DFT results

compound & symmetry & functional & electron effective mass m* [m_0] \\
\hline
C10H24Br3HgN & P-1 & r2SCAN+rVV10 & 1.30 \\
C4H12N4O6 & C2/c & r2SCAN+rVV10 & 5.40 \\
BiMgRaH & P3m1 & r2SCAN+rVV10 & 0.25 \\
SnO(SeO3) & Ima2 & r2SCAN & 0.70 \\
C16H15AgClN3 & P-1 & r2SCAN+rVV10 & 15.00 \\
Tl3YNp2Te6 & C2/m & r2SCAN+rVV10 & 0.72 \\
TiFrTe2 & C2/c & r2SCAN+rVV10 & 1.70 \\
VTa2Mg2O8 & C2/c & r2SCAN+U & 4.00 \\
WCrO4 & Pc & r2SCAN+U & 1.50 \\
Zn3YAs3 & Ama2 & r2SCAN & 0.52 \\
ZnMg3O4 & Pmmm & r2SCAN & 0.34 \\
AgCuCrF6 & C2/c & r2SCAN+U & 43.00 \\